DFT results

compound & symmetry & theory & cell volume per atom [Å³ per atom] \\
\hline
Cd3ZnSe4 & R-3m, #166 & r2SCAN meta-GGA & 21.9 \\